Simulation summary

| compound | case | theory | remark | core-level F 1s binding energy (from the vacuum level of the adsorbate-free surface, calibrated to one measured line) [eV] |
|---|---|---|---|---|
| dehydrated a-SiO2 surface carrying free OH groups (1.4 per nm²) alongside strained, exposed Si atoms | F atom (bonded to Si of the surface; one of 2 alike) of reacted ClF3 (split into ClFO (with O from the slab, with no bond to the surface) and 2 × F (on Si)), at a coverage of 0.69/nm² | HSE06 ΔSCF on r2SCAN+rVV10 geometries | its lab check passed, but had no case like this; one small patch, and a learned potential made the glass; the surface is metastable, as it has a lower form; other products may be lower | 692.43 |